DFT results

formula & space group & case & method & calculated band gap [eV] & expt. \\
\hline
B2 VRu & - & +4.5% axial strain along [111] at fixed cross-section & GW (G0W0@PBEsol) & 0.00 & unstrained VRu (CsCl type, Pm-3m): band gap 0 eV (a metal, no gap) \\
triclinic InSeH & P-1 & constrained to the AuSeH lattice & HSEsol & 0.00 & - \\